Relaxed structures from a DFT study of the reaction AlH(CH3)2* → AlH(CH3)* + CH3* on Al-terminated γ-TiAl(110) precovered with 8.8 Cl per nm²

They can include metastable forms and reference structures, such as a clean host or a free molecule. Learned potentials proposed many of the starting structures, and made any amorphous part.

A slab (Al48Cl12Ti36), relaxed in rev-vdW-DF2 with the first 48 atoms held:
96
Lattice="12.1905 0 0 -4.0635 11.2331 0 0 0 27.5" pbc="T T F"
Al 0 1.404 6
Al 4.064 1.404 6
Al 8.127 1.404 6
Al 0 4.212 6
Al 4.064 4.212 6
Al 8.127 4.212 6
Al 0 7.021 6
Al 4.064 7.021 6
Al 8.127 7.021 6
Al 0 9.829 6
Al 4.064 9.829 6
Al 8.127 9.829 6
Ti 2.032 0 7.404
Ti 6.095 0 7.404
Ti 10.159 0 7.404
Ti 2.032 2.808 7.404
Ti 6.095 2.808 7.404
Ti 10.159 2.808 7.404
Ti -2.032 5.617 7.404
Ti 2.032 5.617 7.404
Ti 6.095 5.617 7.404
Ti -2.032 8.425 7.404
Ti 2.032 8.425 7.404
Ti 6.095 8.425 7.404
Al 0 1.404 8.808
Al 4.064 1.404 8.808
Al 8.127 1.404 8.808
Al 0 4.212 8.808
Al 4.064 4.212 8.808
Al 8.127 4.212 8.808
Al 0 7.021 8.808
Al 4.064 7.021 8.808
Al 8.127 7.021 8.808
Al 0 9.829 8.808
Al 4.064 9.829 8.808
Al 8.127 9.829 8.808
Ti 2.032 0 10.212
Ti 6.095 0 10.212
Ti 10.159 0 10.212
Ti 2.032 2.808 10.212
Ti 6.095 2.808 10.212
Ti 10.159 2.808 10.212
Ti -2.032 5.617 10.212
Ti 2.032 5.617 10.212
Ti 6.095 5.617 10.212
Ti -2.032 8.425 10.212
Ti 2.032 8.425 10.212
Ti 6.095 8.425 10.212
Al 8.127 1.405 11.572
Al 4.074 4.167 11.621
Al 8.114 4.215 11.574
Al 4.06 7.011 11.559
Al 8.133 7.091 11.599
Al 4.067 9.828 11.556
Al 0 1.435 11.717
Al 4.056 1.38 11.684
Al -0.046 4.228 11.739
Al 0.03 6.981 11.72
Al -0.002 9.799 11.692
Al 8.149 9.86 11.692
Ti 6.104 5.639 12.842
Ti 6.005 8.477 12.888
Ti 2.138 11.178 12.948
Ti 10.077 0.034 13.014
Ti 6.152 2.764 12.958
Ti 2.215 5.599 13.039
Ti 2.051 0.009 13.061
Ti 2.027 2.858 13.06
Ti 10.003 2.851 13.107
Ti 9.91 5.624 13.084
Ti -1.969 8.355 13.064
Ti 2.113 8.389 13.068
Al 4.207 6.988 14.307
Al 7.955 1.37 14.438
Al 4.509 4.222 14.393
Al 7.764 6.982 14.384
Al 4.22 9.817 14.42
Al 7.919 4.231 14.565
Al 4.724 1.403 14.716
Al 7.42 9.979 14.907
Cl 1.27 4.39 15.026
Cl -2.301 9.753 15.023
Cl 2.334 1.479 15.065
Cl -1.267 6.803 15.09
Al -1.194 4.051 15.187
Al 1.194 7.206 15.207
Al 10.512 1.376 15.341
Al 1.675 9.911 15.297
Cl 7.484 8.139 16.383
Cl 8.601 1.469 16.7
Cl 7.401 4.675 16.657
Cl 3.591 9.528 16.675
Cl 4.776 0.156 16.776
Cl 11.765 0.246 16.851
Cl -1.156 4.107 17.325
Cl 1.315 6.912 17.324
